harmonic transition-state theory on r2SCAN+rVV10//rev-vdW-DF2 predicts that H2O2* → 2 OH* on Cl-precovered Rh(111) (6.0 Cl/nm²) (1.01 nm² cell) (remark: the same calculation in rev-vdW-DF2 missed its lab check on clean surfaces' barriers; an adsorbed state may be short-lived; the saddle has no imaginary mode on a rigid slab; the saddle is mainly another motion than the bond's breaking; the slab's lower magnetic state isn't used) has a log10 k_fwd (s⁻¹) at 200 °C of 10.4, a log10 k_fwd (s⁻¹) at 300 °C of 10.5 and a log10 k_fwd (s⁻¹) at 400 °C of 10.6.
r2SCAN+rVV10 gives the reaction In(CH3)2* → InCH3* + CH3* (decomposition of an adsorbed fragment; the group's CH3 moves to a surface Al atom that is three or more bonds from its site, and its In atom bonds to a surface N atom that is two bonds from its site) at two bonded surface atoms (Al-H and N-In(CH3)2) on otherwise clean AlN(10-10) (1.23 nm² cell) an outward dipole moment change of the cell, from the pre-step surface to the adsorbed products of 0.23 e Å.
harmonic transition-state theory on optB88-vdW//rev-vdW-DF2 predicts that the reaction SiHI2* → SiHI* + I* on Sc/Si-terminated ScSi(010) (axes c < a < b) (remark: the same calculation in rev-vdW-DF2 missed its lab check on barriers; the saddle has no imaginary mode on a rigid slab; a reactant or product has no intact minimum; further bonds break past the saddle) has a log10 k_fwd (s⁻¹) at 200 °C of 12.3, a log10 k_fwd (s⁻¹) at 300 °C of 12.3 and a log10 k_fwd (s⁻¹) at 400 °C of 12.3.
ωB97X-D3(BJ) gives gaseous TiCl3(hmds)⁺ (doublet, cation of: (bis(trimethylsilyl)amido)trichlorotitanium) a maximum Hirshfeld spin population on a single Cl atom of 0.03 and a Hirshfeld spin population on the bis(trimethylsilyl)amido ligand of 0.93.
DFT-PBEsol gives randomly placed V atoms on Al sites in nickel monoaluminide (Pm-3m, cubic) (2.8 per 100 lattice sites, or 6% of the Al sites, begun with parallel moments) a minimum interatomic distance r_min for V-V pairs of 2.78 Å, a closest V···Al contact of 2.85 Å, a closest V···Ni contact of 2.43 Å, a minimum interatomic distance r_min for Al-Al pairs of 2.84 Å, a closest Al···Ni contact of 2.45 Å and a minimum interatomic distance r_min for Ni-Ni pairs of 2.74 Å.
DFT-r2SCAN gives In on Ge's site next to a vacancy of Ge in diamond-cubic Ge (Fd-3m) (in its lowest form at each charge) a relaxation volume of the defect with charge 0 of -16.0 Å3, a minimum dE_f/dε over defect orientations for biaxial tensile strain in the (001) plane, charge state 0 of 76 meV/%, a maximum dE_f/dε over defect orientations for biaxial tensile strain in the (001) plane, charge state 0 of 102 meV/%, a minimum ∂E_form/∂ε over orientations, uniaxial tension along [110] with lateral relaxation, charge state 0 of -25 meV/% and a dE_f/dε for uniaxial stress ∥ [110] (ε > 0 in tension, q = 0, max. over orientations) of 99 meV/%.
DFT-HSE06 predicts that substitutional nitrogen (N_O) near the interface in an amorphous Al2O3-on-InGaZnO4 stack, both layers amorphous (0.2 Å into the amorphous InGaZnO4 from interface 1) (remark: one site in one model; the glass itself may hold the carrier; includes a wider rearrangement of the stack; its depth differs with its charge; this method missed its lab check) has a (+5/+4) charge transition level above the VBM of amorphous InGaZnO4 of 1.93 eV, a (+5/0) charge transition level above the VBM of amorphous InGaZnO4 of 2.27 eV and a (+4/-1) charge transition level above the VBM of amorphous InGaZnO4 of 2.33 eV.
r2SCAN with half a core hole gives an O atom (neighbours Zn at 1.93 Å (which has 4 O), Zn at 1.97 Å (4 O), Zn at 1.97 Å (4 O), In at 2.20 Å (5 O); 2.74 Å from the defect) at an O vacancy (charge 0; the missing O was bonded to 2 In and 2 Zn; nearest metals Zn at 1.7 Å, In at 2.1 Å, In at 2.1 Å, Zn at 2.7 Å and Zn at 3.3 Å) in a-InZnO (In:Zn = 1:2) (remark: such values missed their lab check; a learned potential made the glass; it may ionize in a larger cell) an oxygen K-edge absorption threshold shift ΔE relative to the same atom in the absence of the defect of -0.72 eV and a centre-of-gravity shift of the O K-edge absorption spectrum with respect to the same atom in the defect-free cell of -0.35 eV.
PBE0-D3(BJ)//ωB97X-D3(BJ) gives the gas-phase oxidative addition PtCl2(CO)2 + HF → PtHCl2F(CO)2 (remark: the same calculation in ωB97M-V missed its lab check on activation energies; a far lower saddle may exist) an enthalpic barrier at 298 K from infinitely separated reactants along the singlet reaction path of 295.9 kJ mol⁻¹.
DFT-r2SCAN gives an O atom (bonded to 4 Zn; 2.79 Å from the defect) at an O vacancy with one H 3.1 Å away (charge -1; as H on metal; the missing O was bonded to 1 In, 1 Ga and 2 Zn; the metals nearest to the vacant site are In at 1.7 Å, In at 2.1 Å, Zn at 2.2 Å, Ga at 2.7 Å and Zn at 3.2 Å) in amorphous oxide with a metal composition of In:Ga:Zn = 1:1:2 (remark: not checked against measurements; a learned potential made the glass; metals trap two of the electrons, and in HSE06 such forms are almost never as stable as charge +1; includes a lasting rearrangement of the glass; without the cell's charged background, about 0.2 eV higher per unit of positive charge; with the core hole its sign may differ) an O 1s binding energy shift without final-state effects, relative to the O average in the defect-free film of 0.05 eV and an initial-state O 1s core-level binding energy shift relative to the same atom in the defect-free structure of -0.21 eV.
DFT-r2SCAN predicts that a hafnium dopant on an aluminum site in Ga7AlAs8 (F-43m, cubic) (an ordered alloy) has a nearest-neighbor Hf-As distance (charge state 0) of 2.57 Å and a Hf displacement from the ideal lattice site, charge state 0 of 0.03 Å.
r2SCAN+rVV10 predicts that NF3 adsorbed on bare GaAs(110) (coverage 0.74 per nm², intact) (remark: at best metastable, as a reacted form is lower in r2SCAN+rVV10) has a shortest nonbonded distance from N of the adsorbed species to Ga of the substrate surface of 2.74 Å and a largest change in F-N bond length on adsorption of -0.010 Å.
RPBE on r2SCAN geometries predicts that Pt on C's site in Mo2C (Pbcn) (rich limits set by the pure elements or spontaneous vacancies, ignoring other compounds) (remark: not checked against measurements) has a dissolution energy of Pt from bulk Pt (Mo-rich) of 4.54 eV and a dissolution energy of Pt from bulk Pt (C-rich) of 5.08 eV.
DFT-r2SCAN predicts that antipolar Pbca-Hf0.5Zr0.5O2 with 3.12% of the host cations replaced by zinc and 1.56% of the oxygen sites left vacant to compensate (clamped to the polar phase's (001) plane at +2% biaxial strain, in its own lowest orientation, one quasi-random Zr16Hf15ZnO63 cell) (remark: not checked against measurements) has a total energy relative to the ferroelectric orthorhombic (Pca2_1) film of -14.6 meV per formula unit.
DFT-PBEsol predicts that Pt diffusion along the Cu(111)/Ti-terminated TiN(111) coincidence interface (matched at 4:3 surface cells, rotated by 30°, TiN strained by -2.4% and -2.4%) (remark: the same calculation in r2SCAN missed its lab check; an idealized interface) has an energy of substitutional Pt above the most favourable Pt configuration there of 0.00 eV and an energy of the Pt_Cu–V_Cu pair relative to the most stable Pt state there of 0.93 eV.
RPBE on rescaled r2SCAN geometries gives Cl migration by the interstitial mechanism in Ti2CN (I41/amd) (at rest Cl takes a site of C and pushes that atom out) (remark: not checked against measurements; the lowest interstitial has a host atom off its site, which may take a high barrier to reach; in the undisturbed crystal it would dissolve less, bind to vacancies much more strongly and perhaps move faster; the small cell strains the interstitial, raising its energy; the small cell strains the saddle, raising its energy; a lower path may have been missed; reaching this path from the most stable site may cost more) a classical energy barrier to three-dimensional migration (no ZPE) of 4.15 eV and a migration energy Em for three-dimensional diffusion including r2SCAN ZPE of 4.15 eV.